Calculated properties

Formula; Case; Theory; Remark; Result
pristine GaAs(110); "Cl atom (in Cl5Si2; bonded to Si; one of 5 alike) of reacted Si2Cl6 (split into Cl5Si2 (on As) and Cl (on Ga)), adsorbate coverage of 0.74 per nm²"; HSE06 ΔSCF on r2SCAN+rVV10 geometries; "not checked against measurements; other products may be lower"; core-level Cl 2p3/2 binding-energy shift (relative to Cl bonded to Si in gaseous Si2Cl6) -1.30 eV
pristine GaN(10-10); "Cl atom (bonded to Si; Cl-Si 2.09 Å; one of 2 alike) of intact adsorbed Si2Cl6, adsorbate coverage of 1.01 per nm²"; PBEsol ΔSCF on r2SCAN+rVV10 geometries; "not checked against measurements; partly dissociated, with a bond stretched by over 18%; at best metastable, as a reacted form is lower"; core-level Cl 2p3/2 binding-energy shift (relative to Cl bonded to Si in gaseous Si2Cl6) -1.82 eV
AlN(10-10), with one F on each top Al and one H on each top N; "Cl atom (bonded to Mo; accepting 2 H bonds from N; one of 2 alike) of intact adsorbed MoO2Cl2, coverage 1.08 per nm²"; PBEsol ΔSCF on r2SCAN+rVV10 geometries; not checked against measurements; core-level Cl 2p3/2 binding-energy shift (relative to Cl bonded to Mo in gaseous MoO2Cl2) -1.80 eV
W(110) (clean surface); "Cl atom (in BCl2; bonded to B, and to 2 W of the surface) of the adsorbed product of the step BCl3 → BCl2* + Cl*, adsorbate coverage of 0.88 per nm²"; PBEsol ΔSCF on r2SCAN+rVV10 geometries; "not checked against measurements; the product may have lower forms"; core-level Cl 2p3/2 binding-energy shift (relative to Cl bonded to B in gaseous BCl3, after adding the adsorbate-free surface's work function) -1.95 eV
amorphous Si3N4 terminated with 4.3 F and 4.3 NH per nm²; "Cl atom (bonded to Zr; one of 4 alike) of intact adsorbed ZrCl4, adsorbate coverage of 0.86 per nm²"; r2SCAN ΔSCF on r2SCAN+rVV10 geometries; "not checked against measurements; one small patch, and a learned potential made the glass; the surface is metastable, as it has a lower form"; "core-level Cl 2p3/2 binding-energy shift (relative to Cl bonded to Zr in gaseous ZrCl4) -2.12 eV; initial-state part of the Cl 2p3/2 shift (relative to Cl bonded to Zr in gaseous ZrCl4) -1.17 eV; final-state (screening) part of the Cl 2p3/2 shift (relative to Cl bonded to Zr in gaseous ZrCl4) -0.95 eV"
Cu(111) (clean surface); Cl atom (bonded to Ta) of intact adsorbed TaCl5, adsorbate coverage of 1.14 per nm²; r2SCAN ΔSCF on r2SCAN+rVV10 geometries; "not checked against measurements; a charge-transfer final state, so the main line may lie higher"; "core-level Cl 2p3/2 binding-energy shift (relative to Cl bonded to Ta in gaseous TaCl5, a mean over 5 such atoms, after adding the adsorbate-free surface's work function) -3.13 eV; final-state (screening) part of the Cl 2p3/2 shift (relative to Cl bonded to Ta in gaseous TaCl5, a mean over 5 such atoms, after adding the adsorbate-free surface's work function) -2.28 eV"
amorphous Al2O3 surface at a coverage of 7.2 F atoms per nm²; Cl atom (bonded to Cl) of intact adsorbed Cl2, adsorbate coverage of 0.90 per nm²; PBEsol ΔSCF on r2SCAN+rVV10 geometries; "not checked against measurements; one small patch, and a learned potential made the glass; the surface is metastable, as it has a lower form; less sure, as electrons probably drifted into a level that the hole pulls down"; core-level Cl 2p3/2 binding-energy shift (relative to Cl bonded to Cl in gaseous Cl2) -0.80 eV
α-cristobalite SiO2(101) surface with 4.9 single silanol groups per nm²; "Cl atom (in Cl2H2O2W; bonded to W) of the adsorbed product of the step O-WCl3(OH)* + H2O → O-WCl2(OH)2* + HCl (earlier: WCl5 binds at O-H and loses Cl as HCl, then H2O replaces the grafted group's Cl with OH, releasing HCl), adsorbate coverage of 0.61 per nm²"; PBEsol ΔSCF on r2SCAN+rVV10 geometries; "not checked against measurements; the product may have lower forms"; core-level Cl 2p3/2 binding-energy shift (relative to Cl bonded to H in gaseous HCl) -2.56 eV
bare monoclinic-phase ZrO2 (001) substrate; Cl atom (bonded to 2 Zr of the surface) of reacted SiMe3Cl (split into C3H9Si (on O) and Cl (on Zr)), adsorbate coverage of 0.93 per nm²; PBEsol ΔSCF on r2SCAN+rVV10 geometries; "not checked against measurements; the surface is metastable, as it has a lower form; other products may be lower"; core-level Cl 2p3/2 binding-energy shift (relative to Cl bonded to Si in gaseous SiMe3Cl) -1.18 eV
Ir(111) slab with a p(2×2) array of O adatoms in threefold fcc positions (¼ monolayer); "Cl atom (bonded to P; one of 3 alike) of intact adsorbed PCl3, adsorbate coverage of 0.98 per nm²"; RPBE ΔSCF on r2SCAN+rVV10 geometries; "not checked against measurements; at best metastable, as a reacted form is lower"; core-level Cl 2p3/2 binding-energy shift (relative to Cl bonded to P in gaseous PCl3, after adding the adsorbate-free surface's work function) -1.73 eV
Co(0001) (clean surface); "Cl atom (bonded to Zr, and to 2 Co of the surface; one of 2 alike) of intact adsorbed ZrCl4, adsorbate coverage of 1.19 per nm²"; PBEsol ΔSCF on r2SCAN+rVV10 geometries; not checked against measurements; core-level Cl 2p3/2 binding-energy shift (relative to Cl bonded to Zr in gaseous ZrCl4, after adding the adsorbate-free surface's work function) -1.96 eV
pristine In0.5Ga0.5As(110); Cl atom (bonded to Cl) of intact adsorbed Cl2, adsorbate coverage of 0.69 per nm²; HSE06 ΔSCF on r2SCAN+rVV10 geometries; "not checked against measurements; the alloy is an ordered stand-in; at best metastable, as a reacted form is lower; less sure, as electrons probably drifted into a level that the hole pulls down"; core-level Cl 2p3/2 binding-energy shift (relative to Cl bonded to Cl in gaseous Cl2) -6.63 eV
bare monoclinic HfO2(-111); Cl atom (bonded to Hf of the surface) of reacted NbCl5 (split into Cl4Nb (on Hf and O) and Cl (on Hf)), coverage 0.76 per nm²; PBEsol ΔSCF on r2SCAN+rVV10 geometries; "not checked against measurements; other products may be lower"; core-level Cl 2p3/2 binding-energy shift (relative to Cl bonded to Nb in gaseous NbCl5, a mean over 5 such atoms) -3.09 eV
pristine anatase TiO2(101); "Cl atom (bonded to H, and to Ti of the surface; donating an H bond to O) of intact adsorbed HCl, adsorbate coverage of 0.86 per nm²"; r2SCAN ΔSCF on r2SCAN+rVV10 geometries; not checked against measurements; "core-level Cl 2p3/2 binding-energy shift (relative to Cl bonded to H in gaseous HCl) -1.77 eV; initial-state part of the Cl 2p3/2 shift (relative to Cl bonded to H in gaseous HCl) 0.37 eV; final-state (screening) part of the Cl 2p3/2 shift (relative to Cl bonded to H in gaseous HCl) -2.14 eV"